Computed values

We ran PBEsol on tetragonal Mn3Se2 (#99) (strained +4.5% in shear between [100] and [001]) and found that its electronic density of states near the Fermi level (within about 0.2 eV) is 0.770 states/eV per atom, its spin polarisation of the electronic states near the Fermi level is -28.93 %, its largest atomic spin magnetic moment is 2.499 μ_B, its strain energy Es is 3.964 meV per atom and its shear stress is 1.853 GPa.
When monoclinic WMo5 (#12) (biaxial ε∥ = +1%, (100) plane) is calculated with WC, the electronic density of states near the Fermi level (within about 0.2 eV) is 0.591 states/eV per atom.
When trigonal BiAlPAs (#156) (at the lattice parameters of InAlPAs) is calculated with PBEsol, the electronic density of states near the Fermi level (within about 0.2 eV) is 0.303 states/eV per atom and the mean Fermi velocity ⟨vF⟩ is 5.083 10⁵ m/s.
We ran r2SCAN on orthorhombic ordered Hf0.5Ti0.5N (#59) (biaxial ε∥ = -0.75%, (001) plane) and found that its electronic density of states near the Fermi level (within about 0.2 eV) is 0.353 states/eV per atom.